Relaxed structures from a DFT study of these cases:
- an N dangling bond (backed by three Ga) with added F near the interface of Al2SiO5 on GaN(0001)
- an N dangling bond (backed by three Ga) near the interface of Al2SiO5 on GaN(0001)

They can include metastable forms and reference structures, such as a clean host or a free molecule. Learned potentials proposed many of the starting structures, and made any amorphous part.

A periodic cell (Al30FGa75H3N75O76Si15, charge +2), relaxed in r2SCAN:
275
Lattice="11.4785 0 0 -0.4415 11.47 0 0.5053 -0.5656 23.5528" pbc="T T T"
N 10.332 7.841 0.027
N 7.286 8.577 0.002
N 1.054 10.139 0.03
N 3.616 0.915 0.062
N 0.496 1.671 0.054
N 2.733 3.954 0.095
N 8.065 5.554 0.142
N 9.43 10.867 0.062
N 4.985 6.276 0.362
Ga 8.512 0.726 0.486
Ga 5.413 1.452 0.519
Ga 7.574 3.675 0.533
Ga 10.71 3.001 0.643
Ga 1.467 5.292 0.649
Ga 9.941 6.015 0.606
Ga 3.616 7.587 0.553
Ga 5.932 9.846 0.567
Ga 2.85 10.575 0.627
Ga 2.267 2.183 0.702
Ga 4.502 4.449 0.669
Ga 6.748 6.888 0.713
Ga 0.622 8.343 0.658
Ga 8.983 9.081 0.695
Ga -0.287 11.382 0.705
N 8.505 0.689 2.47
N 5.428 1.433 2.497
N 7.622 3.742 2.508
N 5.891 9.876 2.53
N 2.315 2.187 2.626
N 10.713 2.979 2.588
N 4.526 4.484 2.629
N 1.455 5.291 2.595
N 9.845 6.038 2.556
N 3.645 7.569 2.56
N 0.587 8.332 2.588
N 8.976 9.098 2.617
N 2.789 10.612 2.575
N -0.312 11.373 2.625
N 6.751 6.82 2.651
Ga 6.755 0.187 3.178
Ga 3.67 0.925 3.215
Ga 8.938 2.466 3.175
Ga 5.868 3.21 3.188
Ga 2.753 3.982 3.234
Ga 11.163 4.762 3.217
Ga 8.079 5.511 3.203
Ga 4.963 6.284 3.214
Ga 1.895 7.058 3.246
Ga 10.296 7.818 3.232
Ga 7.2 8.617 3.237
Ga 4.123 9.356 3.196
Ga 1.029 10.114 3.247
Ga 9.384 10.898 3.217
Ga 0.548 1.695 3.253
N 6.742 0.177 5.136
N 8.941 2.462 5.128
N 5.855 3.226 5.139
N 3.65 0.928 5.167
N 0.553 1.693 5.196
N 2.756 3.985 5.178
N 11.159 4.761 5.16
N 8.066 5.523 5.153
N 4.964 6.291 5.159
N 1.889 7.063 5.186
N 10.286 7.827 5.176
N 7.181 8.596 5.176
N 4.097 9.349 5.152
N 1.008 10.119 5.189
N 9.385 10.887 5.164
Ga 11.59 -0.091 5.834
Ga 8.503 0.688 5.796
Ga 5.411 1.447 5.79
Ga 2.323 2.2 5.825
Ga 10.703 2.975 5.791
Ga 7.618 3.731 5.78
Ga 4.527 4.504 5.789
Ga 1.444 5.272 5.809
Ga 9.837 6.038 5.788
Ga 6.728 6.801 5.787
Ga 3.658 7.571 5.817
Ga 0.57 8.344 5.836
Ga 8.95 9.102 5.808
Ga 5.85 9.87 5.807
Ga 2.771 10.618 5.832
N 8.506 0.685 7.743
N 5.394 1.456 7.733
N 10.705 2.974 7.738
N 7.611 3.732 7.727
N 4.512 4.509 7.734
N 1.443 5.276 7.749
N 9.839 6.038 7.728
N 6.714 6.8 7.734
N 11.578 -0.1 7.795
N 2.313 2.199 7.786
N 3.651 7.565 7.755
N 0.574 8.354 7.786
N 8.941 9.091 7.758
N 5.837 9.865 7.756
N 2.758 10.611 7.792
Ga 8.059 5.531 8.321
Ga 6.729 0.195 8.359
Ga 3.651 0.92 8.418
Ga 0.531 1.692 8.4
Ga 8.946 2.47 8.381
Ga 5.831 3.242 8.369
Ga 2.758 4 8.397
Ga 11.159 4.755 8.365
Ga 4.95 6.279 8.41
Ga 1.894 7.057 8.405
Ga 10.282 7.822 8.376
Ga 7.165 8.582 8.38
Ga 4.079 9.327 8.445
Ga 9.359 10.87 8.426
Ga 0.999 10.134 8.482
N 8.07 5.545 10.242
N 6.715 0.221 10.281
N 8.948 2.487 10.337
N 5.813 3.26 10.308
N 11.165 4.75 10.309
N 1.893 7.057 10.334
N 10.307 7.808 10.317
N 7.149 8.571 10.325
N 3.64 0.916 10.381
N 0.502 1.686 10.359
N 2.737 4.002 10.358
N 4.935 6.262 10.361
N 4.071 9.302 10.395
N 9.309 10.857 10.396
N 0.979 10.164 10.494
Ga 5.403 1.463 10.947
Ga 2.284 2.203 10.888
Ga 7.594 3.787 10.857
Ga 9.828 6.031 10.863
Ga 6.713 6.775 10.899
Ga 5.841 9.887 10.926
Ga 8.443 0.714 10.972
Ga 10.697 3 10.977
Ga 4.498 4.506 11.036
Ga 1.43 5.298 10.96
Ga 0.582 8.322 10.97
Ga 8.915 9.029 11.007
Ga 11.483 -0.07 11.051
Ga 3.636 7.525 11.124
Ga 2.81 10.6 11.12
H 9.076 8.718 12.499
O 5.964 10.348 12.642
O 2.223 2.073 12.75
O 7.553 3.818 12.701
O 9.774 5.661 12.702
O 6.811 6.396 12.68
O 8.34 1.069 12.84
O 5.447 1.808 12.806
O 1.158 5.467 12.846
O 0.924 8.186 12.791
O 11.062 0.354 12.895
O 11.092 3.145 12.878
O 4.149 4.16 12.886
O 3.538 7.092 12.898
O 3.275 10.504 12.892
Al 7.107 2.252 13.419
Al 0.595 1.757 13.5
Al 11.13 4.821 13.477
Al 8.167 5.429 13.496
Al 3.858 2.245 13.591
Al 2.101 6.688 13.778
Al 9.488 0.153 13.893
O 8.098 10.068 14.027
Si 6.41 10.061 14.129
Si 0.509 8.841 14.22
Al 6.333 7.037 14.291
Si 4.241 4.778 14.411
O 1.294 10.235 14.443
Si 2.829 10.831 14.387
O 10.452 8.933 14.526
O 8.113 7.04 14.602
O 5.892 8.632 14.646
O 3.437 0.933 14.692
O 5.513 5.609 14.847
O 8.67 4.476 14.879
Al 8.797 8.631 14.895
O 2.886 5.498 15.036
O 7.12 2.33 15.099
O 4.072 3.268 15.109
O 1.1 7.549 15.11
O 6.453 -0.314 15.216
O 0.716 1.653 15.173
O 11.156 5.208 15.252
O 9.688 0.677 15.496
O 3.5 10.28 15.835
Si 9.717 4.718 16
Al 11.525 6.723 16.454
O 8.508 9.186 16.473
Al 0.955 0.737 16.555
Si 6.632 2.407 16.576
Al 5.521 -0.338 16.658
Al 3.503 2.349 16.652
O 5.244 1.514 16.841
O 10.041 3.308 16.788
O 1.717 3.462 16.816
Al 2.701 4.998 16.861
O 9.675 6.076 16.934
O 0.668 10.497 16.878
Al 9.431 1.34 17.025
O 6.525 3.874 17.186
O 2.592 0.925 17.272
O 1.438 6.147 17.403
Al 2.562 10.599 17.37
O 3.87 6.569 17.465
O 6.749 6.808 17.523
O 11.082 8.085 17.477
O 7.729 1.645 17.596
Al 11.672 3.205 17.59
O 3.88 3.831 17.712
O 11.261 1.371 17.87
Si 8.102 9.706 17.895
O 6.506 10.209 17.899
Si 0.328 9.369 18.015
O 9.356 -0.3 18.232
Al 8.439 6.752 18.17
Si 5.315 6.878 18.204
O 1.977 9.009 18.183
O 4.12 10.768 18.202
Al 2.444 7.289 18.372
Al 5.426 4.003 18.501
O 8.369 8.424 18.875
O 11.318 4.197 18.968
O 4.895 8.176 19.085
Al 5.277 9.872 19.124
O 11.211 10.179 19.247
Al 10.721 0.146 19.27
O 8.807 5.352 19.287
O 5.387 5.602 19.299
O 9.211 2.621 19.441
Al 7.553 1.948 19.453
Si 9.832 4.167 19.615
O 6.087 2.902 19.689
O 2.246 6.931 20.006
O 7.497 0.405 20.3
O 10.695 0.945 20.899
O 5.516 10.017 20.916
Al 5.565 6.017 21.006
O 10.306 3.849 21.213
O 9.546 7.345 21.207
O 1.76 -0.346 21.294
O 1.471 2.579 21.319
O 2.471 4.702 21.321
O 6.407 7.501 21.266
O 3.048 9.177 21.324
O 7.698 2.579 21.384
O 0.396 8.62 21.42
O 8.145 9.793 21.375
O 4.573 2.22 21.48
Al 9.455 2.245 21.49
O 0.489 6.048 21.48
Si 2.433 6.335 21.487
Si 6.904 10.79 21.469
Si 6.078 2.928 21.587
Al 0.576 4.216 21.604
O 4.091 6.762 21.588
Al 8.03 8.072 21.619
Al 4.661 8.525 21.626
Al 0.84 1.012 21.743
O 5.772 4.516 21.738
Al 3.138 3.139 21.794
Si 10.995 7.327 21.826
Si 1.61 9.637 21.803
F 8.377 5.218 22.26
H 4.088 0.397 22.594
H 9.922 10.23 22.594
N 7.23 -0.364 23.25
N 9.49 1.941 23.399
N 2.357 6.523 23.392
N 6.297 2.668 23.479
N 11.738 4.175 23.522
N 4.692 8.77 23.524

A periodic cell (Al30FGa75H3N75O76Si15, charge +1, net moment 1 μB), relaxed in HSE06:
275
Lattice="11.4785 0 0 -0.4415 11.47 0 0.5053 -0.5656 23.5528" pbc="T T T"
N 10.329 7.839 0.043
N 7.282 8.574 0.02
N 1.049 10.139 0.045
N 3.613 0.918 0.072
N 0.492 1.669 0.062
N 2.731 3.954 0.104
N 8.068 5.553 0.136
N 9.424 10.866 0.072
N 4.982 6.284 0.386
Ga 8.506 0.724 0.493
Ga 5.412 1.453 0.525
Ga 7.573 3.676 0.538
Ga 10.705 2.999 0.647
Ga 9.937 6.013 0.624
Ga 3.604 7.596 0.585
Ga 5.926 9.842 0.582
Ga 2.848 10.579 0.638
Ga 2.264 2.185 0.712
Ga 4.506 4.439 0.669
Ga 1.468 5.294 0.657
Ga 6.763 6.884 0.736
Ga 0.619 8.341 0.67
Ga 8.979 9.082 0.71
Ga -0.294 11.383 0.715
N 8.499 0.69 2.474
N 5.425 1.433 2.501
N 7.619 3.742 2.509
N 5.885 9.874 2.539
N 2.311 2.191 2.633
N 10.708 2.981 2.59
N 4.524 4.482 2.62
N 1.452 5.295 2.599
N 9.842 6.039 2.567
N 3.633 7.576 2.567
N 0.581 8.335 2.596
N 8.971 9.098 2.627
N 2.785 10.616 2.583
N -0.318 11.376 2.631
N 6.752 6.82 2.655
Ga 6.748 0.184 3.185
Ga 3.667 0.927 3.221
Ga 8.932 2.467 3.18
Ga 5.862 3.215 3.192
Ga 2.758 3.988 3.237
Ga 11.163 4.764 3.223
Ga 8.072 5.513 3.214
Ga 4.957 6.286 3.212
Ga 10.293 7.82 3.242
Ga 4.114 9.351 3.21
Ga 9.378 10.898 3.225
Ga 0.544 1.698 3.258
Ga 1.897 7.064 3.258
Ga 7.193 8.61 3.25
Ga 1.025 10.116 3.254
N 6.739 0.18 5.14
N 8.938 2.463 5.131
N 5.853 3.227 5.141
N 3.647 0.932 5.171
N 0.55 1.695 5.199
N 2.753 3.988 5.18
N 11.156 4.761 5.163
N 8.064 5.521 5.157
N 4.96 6.293 5.157
N 1.883 7.065 5.193
N 10.281 7.829 5.181
N 7.177 8.6 5.184
N 4.093 9.355 5.162
N 1.004 10.122 5.193
N 9.381 10.889 5.168
Ga 11.587 -0.089 5.837
Ga 8.5 0.689 5.801
Ga 5.41 1.45 5.793
Ga 2.321 2.205 5.825
Ga 10.7 2.977 5.793
Ga 7.615 3.732 5.783
Ga 4.525 4.507 5.787
Ga 1.442 5.274 5.81
Ga 9.834 6.038 5.79
Ga 6.725 6.802 5.786
Ga 3.656 7.573 5.816
Ga 0.568 8.345 5.839
Ga 8.945 9.103 5.814
Ga 5.847 9.871 5.815
Ga 2.77 10.62 5.836
N 8.501 0.689 7.746
N 5.391 1.459 7.734
N 10.702 2.977 7.738
N 7.609 3.733 7.728
N 4.51 4.512 7.733
N 1.439 5.28 7.75
N 9.836 6.041 7.726
N 6.712 6.802 7.73
N 11.573 -0.095 7.796
N 2.31 2.203 7.785
N 3.649 7.57 7.755
N 0.571 8.361 7.785
N 8.938 9.095 7.76
N 5.833 9.871 7.761
N 2.753 10.616 7.795
Ga 8.056 5.534 8.314
Ga 6.724 0.196 8.361
Ga 3.647 0.926 8.413
Ga 0.528 1.696 8.395
Ga 8.942 2.473 8.378
Ga 5.828 3.246 8.364
Ga 2.755 4.005 8.39
Ga 11.155 4.76 8.358
Ga 4.949 6.284 8.403
Ga 1.891 7.064 8.397
Ga 10.28 7.825 8.373
Ga 7.162 8.584 8.379
Ga 4.075 9.332 8.443
Ga 9.354 10.871 8.427
Ga 0.993 10.138 8.478
N 8.069 5.546 10.236
N 6.712 0.226 10.285
N 8.948 2.491 10.335
N 5.813 3.264 10.306
N 11.162 4.754 10.303
N 1.888 7.063 10.326
N 10.306 7.811 10.307
N 7.143 8.574 10.32
N 3.639 0.925 10.376
N 0.502 1.691 10.356
N 2.733 4.006 10.352
N 4.935 6.265 10.356
N 4.068 9.307 10.395
N 9.305 10.863 10.396
N 0.973 10.17 10.49
Ga 9.826 6.037 10.847
Ga 5.402 1.469 10.941
Ga 2.284 2.207 10.881
Ga 7.594 3.791 10.851
Ga 1.427 5.303 10.944
Ga 6.714 6.779 10.886
Ga 5.843 9.888 10.923
Ga 11.478 -0.064 11.042
Ga 8.442 0.719 10.966
Ga 10.699 3.005 10.967
Ga 4.496 4.508 11.019
Ga 0.576 8.325 10.958
Ga 8.915 9.026 11.005
Ga 3.633 7.526 11.108
Ga 2.807 10.607 11.105
H 9.072 8.714 12.497
O 5.954 10.339 12.644
O 2.224 2.078 12.746
O 7.554 3.822 12.697
O 9.775 5.658 12.688
O 6.824 6.4 12.67
O 8.334 1.078 12.835
O 5.446 1.821 12.803
O 1.154 5.475 12.832
O 0.924 8.196 12.785
O 11.057 0.367 12.889
O 11.101 3.152 12.871
O 4.145 4.165 12.876
O 3.529 7.094 12.884
O 3.253 10.555 12.885
Al 7.105 2.26 13.418
Al 0.595 1.761 13.495
Al 11.13 4.826 13.461
Al 8.174 5.432 13.483
Al 3.856 2.257 13.582
Al 2.097 6.692 13.759
Al 9.482 0.167 13.889
O 8.101 10.083 14.022
Si 6.419 10.062 14.122
Si 0.512 8.842 14.214
Al 6.346 7.04 14.274
Si 4.24 4.789 14.394
O 1.299 10.232 14.448
Si 2.821 10.855 14.382
O 10.461 8.93 14.531
O 8.121 7.044 14.59
O 5.914 8.631 14.641
O 3.435 0.956 14.703
O 5.509 5.622 14.825
O 8.681 4.486 14.87
Al 8.799 8.64 14.872
O 2.888 5.502 15.025
O 7.118 2.331 15.099
O 4.077 3.281 15.097
O 1.105 7.547 15.096
O 6.46 -0.324 15.219
O 0.725 1.639 15.165
O 11.163 5.214 15.236
O 9.683 0.692 15.488
O 3.501 10.297 15.822
Si 9.731 4.724 15.986
Al 11.539 6.725 16.441
Al 0.971 0.736 16.549
O 8.513 9.184 16.456
Al 5.516 -0.339 16.643
Al 3.51 2.339 16.624
Si 6.638 2.397 16.577
O 5.25 1.506 16.833
O 10.051 3.317 16.774
O 1.722 3.455 16.796
Al 2.707 4.987 16.846
O 9.692 6.078 16.922
O 0.693 10.499 16.883
Al 9.432 1.321 17.022
O 6.519 3.858 17.192
O 2.604 0.923 17.273
O 1.449 6.141 17.391
Al 2.573 10.597 17.363
O 3.875 6.555 17.469
O 6.759 6.786 17.542
O 11.109 8.084 17.469
O 7.735 1.64 17.599
Al 11.676 3.197 17.564
O 3.878 3.815 17.699
O 11.265 1.365 17.855
Si 8.118 9.691 17.882
O 6.527 10.191 17.909
Si 0.35 9.367 18.011
O 9.371 -0.311 18.223
Al 8.456 6.738 18.165
Si 5.321 6.856 18.208
O 1.993 9 18.177
O 4.138 10.747 18.186
Al 2.448 7.273 18.377
Al 5.417 3.978 18.502
O 8.401 8.41 18.851
O 11.333 4.17 18.952
O 4.905 8.159 19.077
Al 5.293 9.851 19.116
O 11.23 10.182 19.235
Al 10.732 0.144 19.262
O 8.843 5.339 19.272
O 5.379 5.581 19.297
O 9.219 2.608 19.435
Al 7.556 1.941 19.467
Si 9.854 4.146 19.601
O 6.079 2.877 19.684
O 2.24 6.921 20.009
O 7.502 0.396 20.317
O 10.706 0.941 20.891
O 5.512 10.004 20.912
Al 5.555 6.004 21.002
O 10.323 3.834 21.198
O 9.54 7.35 21.232
O 1.754 -0.354 21.313
O 1.477 2.578 21.336
O 2.458 4.703 21.337
O 6.402 7.484 21.277
O 3.04 9.166 21.344
O 7.701 2.582 21.366
O 0.391 8.617 21.44
O 8.13 9.774 21.384
O 4.571 2.229 21.485
Al 9.457 2.24 21.487
O 0.484 6.05 21.494
Si 2.427 6.338 21.496
Si 6.897 10.777 21.476
Si 6.078 2.935 21.587
Al 0.58 4.215 21.627
O 4.087 6.756 21.592
Al 4.656 8.516 21.643
O 5.78 4.515 21.739
Al 8.018 8.06 21.652
Al 0.842 1.011 21.752
Al 3.139 3.144 21.809
Si 10.99 7.324 21.845
Si 1.605 9.631 21.824
F 8.406 5.2 22.279
H 4.084 0.405 22.606
H 9.916 10.226 22.607
N 7.225 -0.372 23.255
N 9.487 1.938 23.397
N 2.354 6.527 23.396
N 6.303 2.66 23.471
N 11.734 4.175 23.535
N 4.687 8.771 23.533

A periodic cell (Al30FGa75H3N75O76Si15), relaxed in HSE06:
275
Lattice="11.4785 0 0 -0.4415 11.47 0 0.5053 -0.5656 23.5528" pbc="T T T"
N 5.036 6.304 0.002
N 1.043 10.125 0.038
N 3.598 0.899 0.102
N 0.487 1.675 0.069
N 2.752 3.958 0.077
N 8.034 5.546 0.122
N 10.322 7.834 0.068
N 7.271 8.568 0.063
N 9.418 10.857 0.081
Ga 8.489 0.701 0.506
Ga 5.387 1.451 0.525
Ga 7.542 3.668 0.492
Ga 3.664 7.56 0.507
Ga 10.669 2.985 0.616
Ga 4.52 4.535 0.598
Ga 1.466 5.272 0.623
Ga 9.92 5.997 0.588
Ga 5.895 9.832 0.561
Ga 2.851 10.553 0.604
Ga 2.272 2.205 0.683
Ga 6.687 6.87 0.723
Ga 0.623 8.329 0.667
Ga 8.97 9.072 0.716
Ga -0.291 11.38 0.696
N 8.492 0.68 2.486
N 5.42 1.436 2.504
N 7.606 3.735 2.483
N 9.828 6.027 2.547
N 3.638 7.563 2.522
N 5.87 9.87 2.533
N 2.306 2.194 2.622
N 10.688 2.971 2.573
N 4.529 4.504 2.57
N 1.445 5.285 2.582
N 6.735 6.811 2.645
N 0.576 8.328 2.597
N 8.966 9.094 2.637
N 2.78 10.604 2.57
N -0.322 11.372 2.623
Ga 6.736 0.177 3.174
Ga 3.655 0.921 3.193
Ga 0.539 1.7 3.23
Ga 8.917 2.465 3.164
Ga 5.848 3.226 3.161
Ga 2.766 3.991 3.198
Ga 11.156 4.755 3.192
Ga 8.058 5.508 3.186
Ga 4.949 6.289 3.193
Ga 1.904 7.055 3.219
Ga 10.287 7.806 3.222
Ga 7.181 8.602 3.226
Ga 4.103 9.334 3.182
Ga 1.022 10.111 3.234
Ga 9.377 10.893 3.216
N 6.734 0.176 5.136
N 8.931 2.462 5.125
N 5.846 3.228 5.125
N 11.152 4.754 5.147
N 8.058 5.515 5.143
N 4.955 6.287 5.148
N 4.088 9.345 5.149
N 3.643 0.928 5.157
N 0.545 1.695 5.183
N 2.756 3.986 5.159
N 1.882 7.057 5.17
N 10.275 7.82 5.171
N 7.172 8.593 5.172
N 0.998 10.117 5.184
N 9.377 10.887 5.166
Ga 11.584 -0.088 5.815
Ga 8.494 0.688 5.787
Ga 5.405 1.451 5.772
Ga 2.318 2.205 5.799
Ga 10.695 2.974 5.777
Ga 7.608 3.73 5.768
Ga 4.52 4.504 5.774
Ga 1.441 5.267 5.784
Ga 9.828 6.029 5.769
Ga 6.72 6.797 5.768
Ga 3.65 7.564 5.795
Ga 0.565 8.334 5.809
Ga 8.94 9.097 5.793
Ga 5.843 9.865 5.792
Ga 2.767 10.615 5.81
N 8.499 0.691 7.739
N 5.393 1.458 7.725
N 10.701 2.974 7.734
N 7.607 3.73 7.723
N 4.507 4.506 7.731
N 1.439 5.271 7.737
N 9.833 6.033 7.714
N 6.71 6.797 7.723
N 3.647 7.558 7.74
N 8.934 9.095 7.747
N 5.837 9.869 7.745
N 11.569 -0.092 7.781
N 2.309 2.201 7.773
N 0.566 8.349 7.764
N 2.752 10.612 7.778
Ga 6.724 0.193 8.349
Ga 11.155 4.757 8.348
Ga 8.054 5.53 8.306
Ga 3.649 0.923 8.39
Ga 0.531 1.695 8.386
Ga 8.941 2.472 8.373
Ga 5.829 3.244 8.359
Ga 2.753 3.998 8.385
Ga 4.948 6.279 8.396
Ga 1.889 7.056 8.378
Ga 10.272 7.82 8.35
Ga 7.16 8.58 8.366
Ga 4.08 9.323 8.407
Ga 0.983 10.132 8.438
Ga 9.351 10.872 8.409
N 8.069 5.544 10.234
N 6.719 0.222 10.281
N 8.953 2.494 10.342
N 5.819 3.264 10.308
N 11.166 4.756 10.301
N 1.886 7.059 10.314
N 10.291 7.81 10.287
N 7.143 8.571 10.314
N 3.651 0.916 10.364
N 0.514 1.691 10.361
N 2.733 3.994 10.363
N 4.934 6.258 10.359
N 4.078 9.294 10.353
N 0.955 10.164 10.446
N 9.304 10.871 10.383
Ga 9.827 6.038 10.842
Ga 5.416 1.468 10.934
Ga 2.3 2.19 10.892
Ga 7.599 3.795 10.861
Ga 1.43 5.303 10.949
Ga 6.716 6.776 10.889
Ga 0.562 8.322 10.924
Ga 5.84 9.884 10.913
Ga 11.475 -0.066 11.029
Ga 8.445 0.722 10.97
Ga 10.709 3.007 10.966
Ga 4.495 4.502 11.027
Ga 8.914 9.032 10.993
Ga 2.791 10.582 11.015
Ga 3.63 7.528 11.093
H 9.079 8.787 12.495
O 5.929 10.329 12.642
O 7.582 3.835 12.713
O 9.793 5.68 12.69
O 6.843 6.403 12.677
O 5.483 1.838 12.798
O 2.272 1.973 12.769
O 1.177 5.469 12.845
O 0.838 8.178 12.752
O 3.146 10.353 12.791
O 11.044 0.375 12.887
O 8.335 1.078 12.854
O 11.141 3.159 12.874
O 4.131 4.144 12.891
O 3.522 7.105 12.874
Al 7.129 2.281 13.445
Al 0.606 1.749 13.493
Al 11.139 4.839 13.478
Al 8.202 5.444 13.51
Al 3.892 2.203 13.603
Al 2.111 6.695 13.773
Al 9.479 0.162 13.905
Si 6.393 10.056 14.125
O 8.078 10.088 14.068
Si 0.435 8.826 14.175
Al 6.319 7.011 14.279
O 1.14 10.284 14.34
Si 2.719 10.718 14.26
Si 4.215 4.754 14.413
O 3.744 0.737 14.628
O 8.084 7.016 14.646
O 5.908 8.614 14.627
O 10.4 8.84 14.563
O 5.514 5.56 14.819
O 8.808 4.478 14.853
Al 8.736 8.627 14.96
O 0.886 1.664 15.148
O 7.104 2.403 15.13
O 3.968 3.245 15.106
O 2.92 5.542 15.076
O 1.135 7.594 15.069
O 6.399 -0.312 15.195
O 11.232 5.262 15.247
O 9.76 0.732 15.484
O 3.319 10.122 15.695
Si 9.812 4.744 16.015
Al 5.039 -0.001 16.159
Al 0.109 6.765 16.433
O 8.451 9.233 16.511
Al 1.032 0.77 16.553
Si 6.676 2.465 16.634
O 5.209 1.689 16.794
Al 3.486 2.518 16.789
O 10.158 3.366 16.813
O 1.814 3.505 16.938
Al 2.799 5.109 16.938
O 9.734 6.094 16.946
O 0.73 10.528 16.884
Al 9.45 1.203 17.074
O 2.717 0.922 17.173
O 6.63 3.901 17.324
Al 2.582 10.523 17.317
O 1.502 6.223 17.404
O 11.153 8.14 17.409
O 7.753 1.61 17.6
Al 0.253 3.223 17.658
O 3.946 6.596 17.664
O 3.979 3.958 17.763
O 6.789 6.886 17.785
O 11.377 1.391 17.876
O 4.246 10.751 17.889
Si 0.376 9.392 18.017
Si 8.268 9.636 18.022
O 9.531 -0.301 18.216
O 2.022 9.031 18.202
Al 8.527 6.705 18.259
O 6.809 10.144 18.381
Si 5.37 6.89 18.514
Al 2.482 7.324 18.464
Al 5.504 4.064 18.642
O 8.749 8.348 18.875
O 11.391 4.145 19.077
Al 5.288 9.945 19.05
Al 10.842 0.18 19.303
O 8.895 5.292 19.307
O 4.834 8.252 19.273
O 11.299 10.193 19.256
O 9.243 2.576 19.423
Al 7.568 1.96 19.467
O 5.484 5.605 19.544
O 5.967 2.669 19.614
Si 9.882 4.102 19.676
O 2.089 6.972 20.049
O 7.874 0.579 20.603
O 10.76 0.96 20.904
O 5.518 10.184 20.872
O 1.713 -0.364 21.32
O 1.575 2.576 21.318
O 7.604 2.836 21.291
O 10.29 3.752 21.259
O 2.405 4.715 21.328
O 9.493 7.308 21.3
O 6.348 7.45 21.332
O 3.031 9.229 21.297
O 8.096 9.71 21.392
O 4.534 1.874 21.511
Al 9.34 2.129 21.451
Si 5.942 2.765 21.545
O 5.076 4.172 21.51
O 0.419 6.016 21.526
Si 2.367 6.34 21.505
O 3.99 6.804 21.536
Al 4.657 8.532 21.488
O 0.362 8.604 21.46
Si 6.94 10.793 21.507
Al 0.593 4.164 21.608
Al 5.489 5.889 21.556
Al 3.319 3.211 21.745
Al 7.965 8.012 21.711
Al 0.892 1.05 21.76
Si 1.589 9.626 21.813
Si 10.96 7.309 21.867
F 8.268 5.207 22.274
H 4.104 0.444 22.633
H 9.91 10.215 22.616
N 7.222 -0.385 23.285
N 9.431 1.901 23.374
N 6.269 2.653 23.43
N 2.343 6.511 23.404
N 11.723 4.151 23.531
N 4.679 8.769 23.463
